PBEsol predicts that Co2IrSi6 in P-3m1 has a heat of formation of -0.56 eV/atom.
LAK predicts that Ni3Sn2Bi2 in C2/m (remark: doubtful: it includes the strain energy of another functional's geometry) has a heat of formation of 0.19 eV/atom.